formula  space group  theory  result
CsVP2O7  P21/c  r2SCAN+U  closest P–O contact distance 1.51 Å; closest V–O contact distance 1.96 Å; closest Cs–O contact distance 2.98 Å
Ti6C5F  C2/m  r2SCAN  closest Ti–C contact distance 2.02 Å; closest Ti–F contact distance 2.32 Å
Ti-Mn-Pt compound TiMn4Pt15  P4/mmm  r2SCAN  closest Mn–Pt contact distance 2.75 Å; minimum Pt–Pt interatomic distance 2.75 Å; closest Ti–Pt contact distance 2.75 Å
La-Co-Zn compound La2Co2Zn  C2/c  r2SCAN  minimum Co–Co interatomic distance 2.42 Å; closest Co–Zn contact distance 2.59 Å; closest La–Co contact distance 2.73 Å
Mg-Rh-In compound Mg2RhIn3  Pmma  r2SCAN  closest Mg–Rh contact distance 2.68 Å; closest Rh–In contact distance 2.73 Å
scandium silver carbide Sc3Ag2C  Cmmm  r2SCAN  closest Sc–C contact distance 2.28 Å; minimum Ag–Ag interatomic distance 2.71 Å
Ti-Sn compound Ti3Sn  I4/mmm  r2SCAN  closest Ti–Sn contact distance 2.87 Å; minimum Ti–Ti interatomic distance 2.87 Å
calcium iron boride CaFe12B6  R-3m  r2SCAN  closest Fe–B contact distance 2.06 Å; closest Ca–B contact distance 3.05 Å
barium palladium tin arsenide Ba2Pd6SnAs  R-3m  r2SCAN  closest Pd–As contact distance 2.44 Å; closest Pd–Sn contact distance 2.62 Å; closest Ba–Pd contact distance 3.31 Å
Pd-Sn compound PdSn4  P4/nbm  r2SCAN  closest Pd–Sn contact distance 2.81 Å
lithium vanadium bromide LiV2Br8  C2/m  r2SCAN+U+rVV10  closest V–Br contact distance 2.31 Å; closest Li–Br contact distance 2.71 Å
lithium ruthenium oxide Li2RuO3  C2/m  r2SCAN  closest Ru–O contact distance 1.97 Å; closest Li–O contact distance 1.99 Å
CdC4O4·2H2O  P21/c  r2SCAN+rVV10  closest H–O contact distance 0.98 Å; closest C–O contact distance 1.25 Å; closest Cd–O contact distance 2.22 Å
mercury technetium fluoride Hg2TcF5  C2/m  r2SCAN+rVV10  closest Tc–F contact distance 1.91 Å; closest Hg–F contact distance 2.54 Å
lithium chromium zirconium sulfide LiCrZrS4  Imma  r2SCAN  closest Li–S contact distance 2.39 Å; closest Cr–S contact distance 2.44 Å; closest Zr–S contact distance 2.56 Å
CuSbBO5  C2/c  r2SCAN+U  closest B–O contact distance 1.45 Å; closest Cu–O contact distance 1.91 Å; closest Sb–O contact distance 1.95 Å